PBEsol ΔSCF on r²SCAN geometries run on baddeleyite-type HfO2, S–Sc defect pair (S_O–Sc_Hf), charge -1, on the O site with 3 Hf at 2.04 to 2.14 Å, atom: Hf with 6 O at 2.10 to 2.20 Å and 1 S at 2.37 Å, 2.4 Å from the defect (remark: such values missed their lab check, which had only other elements; the frozen core may make Hf's shifts 10 to 20% too large) finished: core-level Hf 4f binding-energy shift (relative to the perfect crystal) = -0.44 eV
HSE06 ΔSCF run on interface model of monoclinic HfO2(001) on a-SiO2, Hf atom (bonded to 6 O at 2.00 to 2.18 Å; 2.3 Å from the defect's centre; 1.1 Å into the monoclinic HfO2 from the interface) at an O vacancy (charge +2; 0.6 Å into the amorphous SiO2 from the interface) in a stack (remark: atoms' shifts narrowly missed their lab check; one small model of the interface; atoms move off their sites; the frozen core made Hf's shifts 21% too large in test molecules) finished: core-level Hf 4f binding-energy shift (relative to the mean line inside the monoclinic HfO2 without the defect) = 1.16 eV
PBEsol ΔSCF on HSE06 geometries run on amorphous Hf0.5Zr0.5O2 on an amorphous SiO2 substrate, Hf atom (bonded to 5 O at 1.96 to 2.32 Å and 1 Zr at 3.63 Å; 2.1 Å from the defect's centre; 0.9 Å into the amorphous Hf0.5Zr0.5O2 from the interface) at an O vacancy (charge 0; 2.7 Å into the amorphous Hf0.5Zr0.5O2 from the interface) in a stack (remark: atoms' shifts narrowly missed their lab check; one small model of the interface; the frozen core made Hf's shifts 21% too large in test molecules) finished: core-level Hf 4f binding-energy shift (relative to the same atom without the defect) = -0.63 eV, initial-state part of the Hf 4f shift (relative to the same atom without the defect) = -0.11 eV, final-state (screening) part of the Hf 4f shift (relative to the same atom without the defect) = -0.52 eV
PBEsol ΔSCF on HSE06 geometries run on HfO2/SiO2 bilayer on (110) silicon, Hf atom (bonded to 6 O at 1.94 to 2.44 Å; 2.0 Å from the defect's centre; 3.4 Å into the amorphous HfO2 from the SiO2/HfO2 interface nearest the channel's upper face) at an O vacancy (charge +2; 3.5 Å into the amorphous HfO2 from the SiO2/HfO2 interface nearest the channel's upper face) in a stack (remark: atoms' shifts narrowly missed their lab check; one small model of the interface; includes a wider rearrangement of the stack; atoms move off their sites; the defect has rebonded away from its first site; without the defect, a final state kept from drawing electrons into an empty level; a final state kept from drawing electrons into an empty level; the frozen core made Hf's shifts 21% too large in test molecules) finished: core-level Hf 4f binding-energy shift (relative to the same atom without the defect) = 0.42 eV, initial-state part of the Hf 4f shift (relative to the same atom without the defect) = 0.45 eV, final-state (screening) part of the Hf 4f shift (relative to the same atom without the defect) = -0.03 eV